First-principles data

According to r2SCAN, orthorhombic BaIn2GaGe in Imm2, No. 44 has a per-atom electron population of the occupied Ga(4s) states of 1.4, an occupied Ga 4s band center relative to the Fermi level of -5.72 eV, a per-atom electron population of the occupied Ga(4p) states of 2.1, an occupied Ga 4p band center relative to the Fermi level of -3.20 eV, a per-atom electron population of the occupied Ge(4s) states of 1.4 and an occupied Ge 4s band center relative to the Fermi level of -8.73 eV.
At the r2SCAN level, Mg6ScS8 in Fm-3m shows a per-atom electron population of the occupied Sc(3d) states of 1.7, a per-atom electron population of the occupied S(3p) states of 5.2 and an occupied S 3p band center relative to the Fermi level of -1.93 eV.